At the optB86b-vdW level, the (110) surface of HgTl (Pm-3m) (13.3 Å film) shows an electronic density of states near the Fermi level (within about 0.2 eV) of 0.476 states/eV per atom.
At the vdW-DF3-opt2 level, NbLi2F6 (No. 162) shows an electronic density of states near the Fermi level (within about 0.2 eV) of 1.485 states/eV per atom.
At the PBEsol level, a (11-20)-oriented film of Bi2SnHg (≈9-Å-thick layer, film plane {110} in the underlying cubic frame, outermost Hg exchanged for Zn) (remark: doubtful) shows an electronic density of states near the Fermi level (within about 0.2 eV) of 0.583 states/eV per atom.
According to PBEsol, a (010) slab of MoW4Nb (No. 38) (6.3 Å thin film) (remark: doubtful: the cells may differ in a second way, such as a distortion that only some of them made, so their differences needn't come from the stated change) has an electronic density of states near the Fermi level (within about 0.2 eV) of 0.974 states/eV per atom.